bare Rh(111) slab, surface Rh atom (bonded to H and 9 Rh; 0.1 Å above the adsorbate-free surface's top heavy atom; one of 2 alike) beside the adsorbed product of the step C5H5* → C5H4* + H* (earlier: Cp is adsorbed alone), coverage 1.01 per nm² by PBEsol ΔSCF on r2SCAN+rVV10 geometries (remark: its lab check passed, but had no case like this; the product may have lower forms) → Rh 3d5/2 binding energy (referenced to the Fermi level, calibrated to one measured line) 306.78 eV, ΔE<sub>B</sub>(Rh 3d5/2) relative to the substrate line -0.44 eV